Computed values

crystal & space group & system & functional & remark & result \\
\hline
tetragonal Y6ZnGeN8 & P-42m & neutral interstitial Y (Y_i), 32-atom cell & GGA-PBEsol & doubtful & total spin moment per cell 1 μ_B \\
ZrGe2Si3N8 & Imm2 & C substituting for N (next to 1 Ge and 3 Si), 1 in 16 & LDA & - & total spin moment per cell 0.951 μ_B; maximum atom-resolved spin moment 0.158 μ_B \\